{"formula": "GaAlNAs", "sg": "P3m1, trigonal", "case": "(112̄0) facet, 3.5 Å thick film", "xc": "PBEsol", "ionization potential [eV]": 5.39}
{"formula": "antifluorite Mg₂Sn", "sg": "Fm3̄m, cubic", "case": "(111) facet, 11.8 Å thick film", "xc": "r2SCAN+rVV10", "ionization potential [eV]": 3.51}
{"formula": "SnGeSi₄", "sg": "Imm2, orthorhombic", "case": "(010) facet, H-terminated 4.0 Å slab", "xc": "HSE06@PBE", "ionization potential [eV]": 5.16}
{"formula": "WS2", "case": "sheet", "xc": "r2SCAN", "ionization potential [eV]": 5.92}